Computed values

crystal, case, method, remark, result
interstitial C at the coincidence interface of tetragonal MoSi2(110) with O-terminated α-quartz SiO2(0001), "lowest-energy interstitial site, 1 solute per 1.59 nm², 9:7 surface-cell coincidence, twist 19°, SiO2 strain 4.4% and 4%", r2SCAN, "not checked against measurements; an idealized interface, with no sites tried inside the SiO2; the partner has distorted", E_segr vs interstitial solute in bulk MoSi2 (<0 = bound) -4.53 eV
interstitial B at the coincidence interface of tetragonal MoSi2(110) with bcc Ta(110), "Γ = 1/1.06 atoms/nm², 3:7 interface supercell, twisted by 24.7°, Ta lattice strained 1.4% and -3.1%", RPBE, "not checked against measurements; an idealized interface, with no sites tried inside the Ta", "minimum segregation energy over all sites, referenced to an interstitial site in bulk MoSi2 (negative = attractive) -2.10 eV"